First-principles data

compound  space group  method  hole mass (in the ab plane) [m_e]  hole mass (along c) [m_e]
rhombohedral H6OsTh  R-3m  r2SCAN meta-GGA  2.1  4.0